Calculated properties

When SiSSe (Cc) is calculated with DFT-r2SCAN (remark: without LO-TO splitting), the maximum zone-center phonon frequency (no LO-TO splitting) is 516 cm⁻¹. When Cu3PdHg2 (P-3m1) is calculated with DFT-PBEsol (remark: without LO-TO splitting), the maximum zone-center phonon frequency (no LO-TO splitting) is 183 cm⁻¹. When MnSrCs2I2Br4 (I4/mmm) is calculated with MACE-MPA-0 (machine-learned potential) (remark: without LO-TO splitting), the maximum zone-center phonon frequency (no LO-TO splitting) is 159 cm⁻¹. When KRb3S2 (P-4m2) is calculated with PET-MAD-S 1.6 (machine-learned potential) (remark: without LO-TO splitting), the maximum zone-center phonon frequency (no LO-TO splitting) is 188 cm⁻¹. We ran DFT-PBEsol on Cs2SeSO5 (P1) (remark: without LO-TO splitting) and found that its maximum zone-center phonon frequency (no LO-TO splitting) is 1079 cm⁻¹. We ran DFT-PBEsol on CuCaAs (P63/mmc) (remark: without LO-TO splitting) and found that its maximum zone-center phonon frequency (no LO-TO splitting) is 244 cm⁻¹. When AlBN2 (Pmc21) ((100) plane strained biaxially by -3.6%) is calculated with DFT-PBEsol (remark: without LO-TO splitting), the maximum zone-center phonon frequency (no LO-TO splitting) is 1094 cm⁻¹. When VNbO5 (Ama2) ((001) plane strained biaxially by +2.4%) is calculated with DFT-r2SCAN (remark: without LO-TO splitting), the maximum zone-center phonon frequency (no LO-TO splitting) is 1047 cm⁻¹. We ran DFT-PBEsol on Y2TeSeF2 (C2/m) (+1% biaxial strain in (010), no Poisson relaxation) (remark: without LO-TO splitting) and found that its maximum zone-center phonon frequency (no LO-TO splitting) is 423 cm⁻¹. When Hg3Cd3Se2Te4 (Cm) (uniaxially strained by -1.2% along [010]) is calculated with DFT-PBEsol (remark: without LO-TO splitting), the maximum zone-center phonon frequency (no LO-TO splitting) is 176 cm⁻¹. When TaZr2N3 (Immm) is calculated with MACE-MPA-0 (machine-learned potential) (remark: without LO-TO splitting), the maximum zone-center phonon frequency (no LO-TO splitting) is 460 cm⁻¹. When Ga2Al4P5As (P3m1) is calculated with SevenNet-0 (machine-learned potential) (remark: without LO-TO splitting), the maximum zone-center phonon frequency (no LO-TO splitting) is 406 cm⁻¹.